DFT results

crystal & system & theory & remark & monolayer 2D elastic constant C11 [N/m] & monolayer 2D elastic constant C12 [N/m] \\
\hline
antiparallel bilayer of Bi2Te3 sliding from AbCaB CbAcB to AbCaB AcBaC stacking & stacking sequence read from the bottom up, capital letters denote anions & LDA & not checked against measurements & 58.0 & 15.7 \\